Computed values

Q: What does HSE06 ΔSCF on r2SCAN+rVV10 geometries give for a C atom (in C2H4O; bonded to H, O and C, and to Si of the surface) of reacted MeCHO (inserted into a surface Si-Si bond) on Cl/Si(100)-(2×1) (1 ML, one Cl per dimer atom) (at a coverage of 0.85/nm²) (remark: not checked against measurements; other products may be lower)?
A: The core-level C 1s binding-energy shift (relative to C bonded to H, O and C in gaseous MeCHO) is -3.13 eV.

Q: What does HSE06 at r2SCAN's lattice give for the Hᵢ defect in monoclinic HfO₂ in P2₁/c (charge -1, C1 symmetry, local vibrational mode: the highest of 3)?
A: The harmonic wavenumber is 1510 cm-1.

Q: What does ωB97M-V//ωB97X-D3(BJ) give for dissociative electron attachment to gas-phase VOBr₃ yielding VOBr₂⁻ + Br (remark: not checked against measurements; unsure, as CCSD(T) disagrees)?
A: The thermochemical threshold energy at 0 K is -0.85 eV.

Task: estimate the PBEsol ΔSCF on r2SCAN+rVV10 geometries result for a Ga atom (in C4H10Ga; bonded to 2 C, and to 2 O of the surface) of reacted GaEt3 (split into C4H10Ga (on O) and C2H5 (on Ga)) on bare amorphous InGaZnO4 (coverage 0.86 per nm²) (remark: its lab check passed, but had no case like this; one small patch, and a learned potential made the glass; other products may be lower).
Answer: core-level Ga 2p3/2 binding-energy shift (relative to the substrate's own line) -0.72 eV

Q: What does optB88-vdW//rev-vdW-DF2 give for the reaction TaBr5(g) + Si2Cl6(g) + 11/2 H2(g) → TaSi2(s) + 5 HBr(g) + 6 HCl(g) (remark: this method missed its lab check, putting depositions too far uphill)?
A: The electronic reaction energy is 7.81 eV, the reaction free energy with each gas at 1 bar (200 °C) is 5.21 eV, the reaction free energy with each gas at 1 bar (300 °C) is 4.68 eV and the reaction free energy with each gas at 1 bar (400 °C) is 4.17 eV.

Task: estimate the DFT-LDA result for tetragonal (P42/nmc) ZrO₂ doped with 3.12 at.% Sn (cation basis) (cell and ions relaxed to zero stress, single Zr₃₁SnO₆₄ SQS cell) (remark: not checked against measurements).
Answer: shortest edge of the pseudocubic cell 5.033 Å, middle edge of the pseudocubic cell 5.033 Å and longest edge of the pseudocubic cell 5.115 Å

Q: What does r2SCAN meta-GGA give for an In atom (bonded to 5 O and 1 H; to 6 O without the defect; 2.01 Å from the defect) at an O vacancy holding two H (charge +2; as one H on metal and a hydroxyl; the missing O was bonded to 2 In and 2 Zn; nearest metals In at 2.2 Å, In at 2.6 Å, Zn at 2.7 Å, Zn at 3.0 Å and In at 3.8 Å) in amorphous oxide with a metal composition of In:Ga:Zn = 2:1:2 (remark: not checked against measurements; a learned potential made the glass; the structure isn't a minimum in HSE06; without the cell's charged background, about 0.2 eV higher per unit of positive charge; with the core hole its sign may differ)?
A: The initial-state In 1s binding-energy shift (relative to its element's mean in the defect-free film) is 0.17 eV and the initial-state In 1s binding-energy shift (relative to the same atom without the defect) is 0.33 eV.

Q: What does PBEsol ΔSCF on r2SCAN+rVV10 geometries give for a C atom (in C8H22HfN3; bonded to 3 H and C; one of 4 alike) of the adsorbed product of the step O-Hf(NEt2)3* + NH3 → O-Hf(NH2)(NEt2)2* + HNEt2 (earlier: Hf(NEt2)4 binds at O-H and loses NEt2 as HNEt2) on α-cristobalite SiO2(101) with 4.9 single silanols per nm² (coverage 0.61 per nm²) (remark: not checked against measurements; the product may have lower forms)?
A: The core-level C 1s binding-energy shift (relative to C bonded to 3 H and C in gaseous Hf(NEt2)4) is -0.06 eV.